Computed values

Crystal & Space group & Case & Method & Remark & Result \\
\hline
rhombohedral Bi1 In2 Se1 & R-3m & using the In2BiTe cell parameters & r2SCAN & - & density of states within about 0.2 eV of the Fermi energy 0.424 states/eV per atom; mean Fermi speed 8.104 10⁵ m/s \\
rhombohedral Na1 P1 Te2 Zr2 & R-3m & - & LDA & - & density of states within about 0.2 eV of the Fermi energy 0.276 states/eV per atom \\
monoclinic Hf3 Se4 Te2 & C2/m & -4.5% equibiaxial strain in (100) & r2SCAN+D3(BJ) & - & density of states within about 0.2 eV of the Fermi energy 0.149 states/eV per atom; strain energy 25.65 meV per atom; mean biaxial stress (tension positive) -2.771 GPa \\
hexagonal Ag2 Mg1 Zn3 & P6/mmm & - & rev-vdW-DF2 & - & density of states within about 0.2 eV of the Fermi energy 0.303 states/eV per atom \\
YbCo2 & Fd-3m & +2% biaxial strain in the (001) plane & PBEsol & - & density of states within about 0.2 eV of the Fermi energy 1.855 states/eV per atom; spin polarization near the Fermi level -78.61 %; largest atomic spin magnetic moment 1.379 Bohr magnetons; strain energy 4.638 meV per atom; mean biaxial stress (tension positive) 2.666 GPa \\
orthorhombic Ni1 Pd1 V4 & Cmmm & +1.5% equibiaxial strain in (001) & PBEsol & - & density of states within about 0.2 eV of the Fermi energy 1.066 states/eV per atom; strain energy 2.837 meV per atom; mean biaxial stress (tension positive) 2.359 GPa \\
tetragonal Ba1 La1 Te2 & P4/mmm & - & MN15-L & - & density of states within about 0.2 eV of the Fermi energy 0.427 states/eV per atom; mean Fermi speed 6.434 10⁵ m/s \\
Heusler HfNi2Ga & - & using the TiNi2Ga cell parameters & MS-B86bl & - & density of states within about 0.2 eV of the Fermi energy 0.654 states/eV per atom; mean Fermi speed 3.649 10⁵ m/s; largest atomic spin magnetic moment 0.000 Bohr magnetons \\
hexagonal As1 Pt1 Sr1 & P6_3/mmc & - & OFR2 & - & density of states within about 0.2 eV of the Fermi energy 0.634 states/eV per atom \\
TiW2 & P-3m1 & - & HSE06 & - & density of states within about 0.2 eV of the Fermi energy 0.773 states/eV per atom; mean Fermi speed 4.441 10⁵ m/s \\
rhombohedral In1 O1 Y2 & R-3m & - & r2SCAN & - & density of states within about 0.2 eV of the Fermi energy 0.352 states/eV per atom; mean Fermi speed 5.106 10⁵ m/s; orientationally averaged unscreened plasma frequency 3.952 eV; ħω_p,ab 4.472 eV; ωp ∥ c 2.620 eV; directionally averaged resistivity–mean free path product 19.68 10⁻¹⁶ Ω m² \\
orthorhombic Sc1 Tl1 Zr4 & Cmmm & - & r2SCAN+rVV10 & - & density of states within about 0.2 eV of the Fermi energy 0.959 states/eV per atom \\
MgPt2Cd & I4/mmm & - & r2SCAN+SOC & - & density of states within about 0.2 eV of the Fermi energy 0.257 states/eV per atom; mean Fermi speed 10.03 10⁵ m/s \\
tetragonal Co3 V1 Zn2 & P4/mmm & - & SOGGA & - & density of states within about 0.2 eV of the Fermi energy 0.643 states/eV per atom; G_Hill 88.53 GPa; Hill-averaged Young's modulus 232.8 GPa; elastic tensor component C11 284.4 GPa; elastic tensor component C12 198.6 GPa; elastic tensor component C13 161.7 GPa \\
rhombohedral Ge1 Si3 Sn4 & R3m & strained +2.25% in shear between [1-100] and [0001] & SCAN+rVV10 & doubtful & density of states within about 0.2 eV of the Fermi energy 0.190 states/eV per atom \\
monoclinic In3 V2 & C2/m & - & LDA & - & density of states within about 0.2 eV of the Fermi energy 0.634 states/eV per atom \\
cubic niobium-three-tin & - & +0.8% axial strain in the [001] direction & LDA & - & density of states within about 0.2 eV of the Fermi energy 1.422 states/eV per atom \\
monoclinic C3 Ti2 W1 & Cm & - & HSE06 & - & density of states within about 0.2 eV of the Fermi energy 0.181 states/eV per atom \\
Zn2ZrTi & P4mm & on the lattice of Mg2ZrTi & r2SCAN & - & density of states within about 0.2 eV of the Fermi energy 0.712 states/eV per atom; mean Fermi speed 3.815 10⁵ m/s; orientationally averaged unscreened plasma frequency 4.449 eV; ħω_p,ab 4.776 eV; ωp ∥ c 3.708 eV; directionally averaged resistivity–mean free path product 13.89 10⁻¹⁶ Ω m² \\
tetragonal Al1 Mo1 Ru2 & P4/mmm & - & HSE06 & - & density of states within about 0.2 eV of the Fermi energy 0.407 states/eV per atom; mean Fermi speed 6.945 10⁵ m/s \\
tetragonal Ca1 Ga1 La2 & P4mm & - & LDA & - & density of states within about 0.2 eV of the Fermi energy 1.154 states/eV per atom; mean Fermi speed 2.215 10⁵ m/s \\
tetragonal Cu2 V3 & I4/mmm & external pressure of 6 GPa & HSE06 & - & density of states within about 0.2 eV of the Fermi energy 0.502 states/eV per atom \\
Hg4SiGe3 & Pmm2 & - & HSE06 & - & density of states within about 0.2 eV of the Fermi energy 0.434 states/eV per atom \\
monoclinic Si2 Ta2 Ti1 Zr1 & Cm & - & HSEsol & - & density of states within about 0.2 eV of the Fermi energy 0.472 states/eV per atom \\